Compound, Case, Method, Remark, Result
"amorphous multicomponent oxide with In, Ga and Zn cations in a mole ratio of 2:1:1", "O atom (bonded to 2 In and 2 Zn; 3.03 Å from the defect) at an O vacancy holding two H (charge +2; as one H on metal and a hydroxyl; the missing O was bonded to 2 In and 2 Zn; nearest metals Zn at 1.9 Å, In at 2.2 Å, In at 2.2 Å, Zn at 2.6 Å and Zn at 3.5 Å)", DFT (r2SCAN), such values missed their lab check; a learned potential made the glass, quadrupole coupling C_Q of ¹⁷O 1.23 MHz; field-gradient asymmetry η 0.37
"amorphous multicomponent oxide with In, Ga and Zn cations in a mole ratio of 1:1:2", "O atom (bonded to 1 Ga and 2 Zn at 1.86 to 2.06 Å), sample 3, generated by quenching, no defect introduced", r²SCAN with semicore states, such values missed their lab check; a learned potential made the glass, quadrupole coupling C_Q of ¹⁷O 3.70 MHz
amorphous In-Zn oxide (In:Zn = 1:5), "O atom (bonded to 4 Zn; 3.36 Å from the defect) at an O vacancy (charge 0; the missing O was bonded to 4 Zn; nearest metals Zn at 1.4 Å, Zn at 1.7 Å, Zn at 2.1 Å, Zn at 2.5 Å and Zn at 3.6 Å)", HSE06 on r²SCAN geometries, "such values missed their lab check; a learned potential made the glass; the sign means little, as η is near 1", quadrupole coupling C_Q of ¹⁷O 3.84 MHz
amorphous In-Ga oxide (In:Ga = 3:1), "O atom (bonded to 2 In and 1 Ga; 2.69 Å from the defect) at an O vacancy (charge +2; the missing O was bonded to 3 In and 1 Ga; nearest metals In at 2.4 Å, In at 2.4 Å, In at 2.7 Å, Ga at 3.0 Å and Ga at 3.5 Å)", DFT (r2SCAN), such values missed their lab check; a learned potential made the glass; includes a lasting rearrangement of the glass, quadrupole coupling C_Q of ¹⁷O 5.45 MHz; field-gradient asymmetry η 0.88
amorphous In-Ga-Zn oxide (In:Ga:Zn = 3:1:1), "O atom (bonded to 1 In and 2 Ga; 3.30 Å from the defect) at an O vacancy (charge 0; the missing O was bonded to 3 In and 1 Ga; nearest metals Ga at 1.6 Å, In at 1.8 Å, In at 2.4 Å, In at 2.7 Å and In at 3.4 Å)", HSE06 on r²SCAN geometries, such values missed their lab check; a learned potential made the glass, quadrupole coupling C_Q of ¹⁷O 5.78 MHz
amorphous In-Ga-Zn oxide (In:Ga:Zn = 1:2:1), "O atom (bonded to 2 In and 2 Ga; 2.84 Å from the defect) at interstitial H (charge -1; as H on metal; nearest metals Zn at 1.6 Å, In at 2.2 Å, Ga at 2.2 Å, Ga at 3.3 Å and Zn at 3.6 Å)", DFT (r2SCAN), such values missed their lab check; a learned potential made the glass; usually not the lowest form at this charge; includes a lasting rearrangement of the glass, quadrupole coupling C_Q of ¹⁷O 4.21 MHz; field-gradient asymmetry η 0.32
amorphous phase of InGaZnO4 (3 K/ps quench), "O atom (bonded to 2 In, 1 Ga and 1 Zn; 2.45 Å from the defect) at an O vacancy (charge +2; the missing O was bonded to 2 In and 2 Ga; nearest metals Ga at 2.0 Å, Ga at 2.3 Å, In at 2.5 Å, In at 2.5 Å and Ga at 3.0 Å)", HSE06 on r²SCAN geometries, such values missed their lab check; a learned potential made the glass, quadrupole coupling C_Q of ¹⁷O 2.59 MHz
In2O3 (amorphous), "O atom (bonded to 4 In; 3.17 Å from the defect) (the higher in coupling of 2 such) at an O vacancy (charge +2; the missing O was bonded to 3 In; nearest metals In at 2.2 Å, In at 2.4 Å, In at 2.6 Å, In at 3.2 Å and In at 3.6 Å)", DFT (r2SCAN), such values missed their lab check; a learned potential made the glass, quadrupole coupling C_Q of ¹⁷O -1.78 MHz; field-gradient asymmetry η 0.38
"amorphous multicomponent oxide with In, Ga and Zn cations in a mole ratio of 1:3:6", "O atom (bonded to 1 Ga and 2 Zn; 1.71 Å from the defect) at interstitial H (charge +1; as a hydroxyl; nearest metals Zn at 2.4 Å, Ga at 2.4 Å, Ga at 2.5 Å, Ga at 2.5 Å and Zn at 2.6 Å)", DFT (r2SCAN), such values missed their lab check; a learned potential made the glass; includes a lasting rearrangement of the glass, quadrupole coupling C_Q of ¹⁷O 5.00 MHz; field-gradient asymmetry η 0.44
amorphous In-Zn-O with In:Zn = 1:1, "O atom (bonded to 2 In and 2 Zn at 2.07 to 2.18 Å), sample 4, generated by quenching, no defect introduced", r²SCAN with semicore states, such values missed their lab check; a learned potential made the glass, quadrupole coupling C_Q of ¹⁷O -3.44 MHz
"amorphous multicomponent oxide with In, Ga and Zn cations in a mole ratio of 5:1:6", "O atom (bonded to 2 In and 2 Zn at 1.93 to 2.24 Å), sample 2, generated by quenching, no defect introduced", HSE06 on r²SCAN geometries, "such values missed their lab check; a learned potential made the glass; the sign means little, as η is near 1", quadrupole coupling C_Q of ¹⁷O 2.26 MHz
amorphous In-Ga-Zn oxide (In:Ga:Zn = 1:4:1), "O atom (bonded to 3 Ga; 3.17 Å from the defect) at an O vacancy (charge +2; the missing O was bonded to 1 In and 2 Ga; nearest metals In at 2.2 Å, Ga at 2.7 Å, Ga at 2.8 Å, In at 3.3 Å and Ga at 3.5 Å)", DFT (r2SCAN), such values missed their lab check; a learned potential made the glass, quadrupole coupling C_Q of ¹⁷O 4.25 MHz; field-gradient asymmetry η 0.58
"amorphous multicomponent oxide with In, Ga and Zn cations in a mole ratio of 10:1:1", "O atom (bonded to 4 In; 3.52 Å from the defect) at an O vacancy (charge 0; the missing O was bonded to 4 In; nearest metals In at 1.9 Å, In at 2.1 Å, In at 2.3 Å, In at 2.3 Å and In at 3.4 Å)", DFT (r2SCAN), "such values missed their lab check; a learned potential made the glass; the sign means little, as η is near 1", quadrupole coupling C_Q of ¹⁷O 1.76 MHz; field-gradient asymmetry η 0.97
"amorphous multicomponent oxide with In, Ga and Zn cations in a mole ratio of 2:2:1", "O atom (bonded to 1 In and 2 Ga at 1.85 to 2.28 Å), sample 7, generated by quenching, no defect introduced", DFT (r2SCAN), such values missed their lab check; a learned potential made the glass, quadrupole coupling C_Q of ¹⁷O 5.96 MHz; field-gradient asymmetry η 0.30
amorphous In-Zn-O with In:Zn = 1:3, "O atom (bonded to 3 In and 1 Zn at 1.99 to 2.38 Å), sample 2, generated by quenching, no defect introduced", HSE06 on r²SCAN geometries, such values missed their lab check; a learned potential made the glass, quadrupole coupling C_Q of ¹⁷O 1.61 MHz
"amorphous multicomponent oxide with In, Ga and Zn cations in a mole ratio of 1:3:2", "O atom (bonded to 1 In and 2 Ga; 3.36 Å from the defect) at an O vacancy holding two H (charge +2; as one H on metal and a hydroxyl; the missing O was bonded to 2 In, 1 Ga and 1 Zn; nearest metals Ga at 1.7 Å, In at 2.2 Å, Zn at 2.6 Å, In at 2.7 Å and Ga at 3.7 Å)", HSE06 on r²SCAN geometries, such values missed their lab check; a learned potential made the glass, quadrupole coupling C_Q of ¹⁷O 5.49 MHz
"amorphous multicomponent oxide with In, Ga and Zn cations in a mole ratio of 1:1:4", "O atom (bonded to 1 In, 1 Ga and 2 Zn; to 1 In and 2 Zn without the defect; 2.93 Å from the defect) at interstitial H (charge -1; as H on metal; nearest metals Zn at 1.6 Å, Zn at 1.7 Å, Zn at 2.9 Å, Ga at 3.2 Å and In at 3.5 Å)", LAK on r²SCAN geometries, such values missed their lab check; a learned potential made the glass; usually not the lowest form at this charge; includes a lasting rearrangement of the glass, quadrupole coupling C_Q of ¹⁷O 2.59 MHz
amorphous In-Ga-O with In:Ga = 1:2, "O atom (bonded to 2 In and 2 Ga; 2.75 Å from the defect) at interstitial H (charge -1; as H on metal; nearest metals Ga at 1.5 Å, Ga at 2.2 Å, Ga at 2.8 Å, Ga at 3.1 Å and Ga at 3.7 Å)", LAK on r²SCAN geometries, such values missed their lab check; a learned potential made the glass; usually not the lowest form at this charge; includes a lasting rearrangement of the glass, quadrupole coupling C_Q of ¹⁷O 2.76 MHz
amorphous In-Zn oxide (In:Zn = 5:1), "O atom (bonded to 3 In at 2.11 to 2.18 Å), defect-free, quenched sample 1", HSE06 on r²SCAN geometries, such values missed their lab check; a learned potential made the glass, quadrupole coupling C_Q of ¹⁷O 4.57 MHz
amorphous In-Ga oxide (In:Ga = 1:5), "O atom (bonded to 3 In and 1 Ga; 3.05 Å from the defect) at interstitial H (charge -1; as H on metal; nearest metals Ga at 1.6 Å, In at 2.5 Å, Ga at 3.0 Å, Ga at 3.2 Å and Ga at 3.5 Å)", HSE06 on r²SCAN geometries, such values missed their lab check; a learned potential made the glass; usually not the lowest form at this charge, quadrupole coupling C_Q of ¹⁷O 2.53 MHz
"amorphous multicomponent oxide with In, Ga and Zn cations in a mole ratio of 2:3:1", "O atom (bonded to 2 In, 1 Ga and 1 Zn at 1.97 to 2.22 Å), sample 2, generated by quenching, no defect introduced", DFT (r2SCAN), such values missed their lab check; a learned potential made the glass, quadrupole coupling C_Q of ¹⁷O -1.76 MHz; field-gradient asymmetry η 0.54
amorphous Ga-Zn-O with Ga:Zn = 1:5, "O atom (bonded to 1 Ga and 2 Zn; 3.87 Å from the defect) at interstitial H (charge -1; as a hydroxyl; nearest metals Zn at 2.2 Å, Ga at 2.3 Å, Zn at 2.5 Å, Zn at 2.6 Å and Zn at 2.7 Å)", LAK on r²SCAN geometries, "such values missed their lab check; a learned potential made the glass; metals trap two of the electrons, and in HSE06 such forms are almost never as stable as charge +1; includes a lasting rearrangement of the glass", quadrupole coupling C_Q of ¹⁷O 3.54 MHz
amorphous In-Ga-O with In:Ga = 2:1, "O atom (bonded to 4 In at 2.08 to 2.32 Å), sample 2, generated by quenching, no defect introduced", DFT (r2SCAN), such values missed their lab check; a learned potential made the glass, quadrupole coupling C_Q of ¹⁷O -2.12 MHz; field-gradient asymmetry η 0.65
amorphous In-Zn-O with In:Zn = 1:2, "O atom (bonded to 2 In and 2 Zn; 2.94 Å from the defect) at an O vacancy holding two H (charge +2; as one H on metal and a hydroxyl; the missing O was bonded to 2 In and 2 Zn; nearest metals Zn at 1.9 Å, In at 2.0 Å, In at 2.3 Å, Zn at 3.0 Å and Zn at 3.5 Å)", HSE06 on r²SCAN geometries, "such values missed their lab check; a learned potential made the glass; the sign means little, as η is near 1", quadrupole coupling C_Q of ¹⁷O -2.94 MHz
amorphous Ga-Zn oxide (Ga:Zn = 5:1), "O atom (bonded to 3 Ga; 2.83 Å from the defect) at an O vacancy holding one H (charge +1; as H on metal; the missing O was bonded to 3 Ga; nearest metals Ga at 1.7 Å, Ga at 1.8 Å, Ga at 2.2 Å, Ga at 3.5 Å and Ga at 3.5 Å)", HSE06 on r²SCAN geometries, such values missed their lab check; a learned potential made the glass, quadrupole coupling C_Q of ¹⁷O 6.47 MHz
amorphous In-Ga oxide (In:Ga = 1:1), "O atom (bonded to 1 In and 3 Ga; 2.50 Å from the defect) at an O vacancy holding one H (charge -1; as H on metal; the missing O was bonded to 1 In and 2 Ga; nearest metals Ga at 1.9 Å, Ga at 2.0 Å, In at 2.2 Å, In at 3.1 Å and Ga at 3.2 Å)", LAK on r²SCAN geometries, "such values missed their lab check; a learned potential made the glass; it may ionize in a larger cell; metals trap two of the electrons, and in HSE06 such forms are almost never as stable as charge +1", quadrupole coupling C_Q of ¹⁷O 3.37 MHz
"amorphous multicomponent oxide with In, Ga and Zn cations in a mole ratio of 4:1:1", "O atom (bonded to 1 In and 2 Zn at 1.82 to 2.06 Å), sample 2, generated by quenching, no defect introduced", DFT (r2SCAN), such values missed their lab check; a learned potential made the glass, quadrupole coupling C_Q of ¹⁷O 3.75 MHz; field-gradient asymmetry η 0.50
amorphous Ga-Zn oxide (Ga:Zn = 1:2), "O atom (bonded to 2 Ga and 1 Zn at 1.86 to 2.00 Å), defect-free, quenched sample 1", r²SCAN with semicore states, such values missed their lab check; a learned potential made the glass, quadrupole coupling C_Q of ¹⁷O 5.02 MHz
amorphous Ga-Zn-O with Ga:Zn = 2:1, "O atom (bonded to 2 Ga and 1 Zn; 2.46 Å from the defect) at interstitial H (charge -1; as H on metal; nearest metals Ga at 1.7 Å, Ga at 1.8 Å, Ga at 3.2 Å, Ga at 3.3 Å and Ga at 3.6 Å)", LAK on r²SCAN geometries, such values missed their lab check; a learned potential made the glass; usually not the lowest form at this charge; includes a lasting rearrangement of the glass, quadrupole coupling C_Q of ¹⁷O 4.38 MHz
"amorphous multicomponent oxide with In, Ga and Zn cations in a mole ratio of 4:2:3", "O atom (bonded to 2 In, 1 Ga and 1 Zn; 3.44 Å from the defect) at an O vacancy holding one H (charge +1; as H on metal; the missing O was bonded to 1 In, 1 Ga and 2 Zn; nearest metals Zn at 1.8 Å, Zn at 2.1 Å, In at 2.5 Å, Ga at 2.9 Å and Zn at 3.4 Å)", LAK on r²SCAN geometries, such values missed their lab check; a learned potential made the glass, quadrupole coupling C_Q of ¹⁷O -2.79 MHz
"amorphous multicomponent oxide with In, Ga and Zn cations in a mole ratio of 2:1:2", "O atom (bonded to 1 In and 2 Zn; 3.08 Å from the defect) at an O vacancy (charge 0; the missing O was bonded to 3 In; nearest metals In at 1.8 Å, In at 1.9 Å, In at 2.5 Å, In at 3.2 Å and Zn at 3.5 Å)", HSE06 on r²SCAN geometries, such values missed their lab check; a learned potential made the glass, quadrupole coupling C_Q of ¹⁷O 5.02 MHz
"amorphous multicomponent oxide with In, Ga and Zn cations in a mole ratio of 3:1:2", "O atom (bonded to 1 In and 2 Zn at 1.88 to 2.14 Å), sample 2, generated by quenching, no defect introduced", DFT (r2SCAN), "such values missed their lab check; a learned potential made the glass; the sign means little, as η is near 1", quadrupole coupling C_Q of ¹⁷O -1.71 MHz; field-gradient asymmetry η 0.91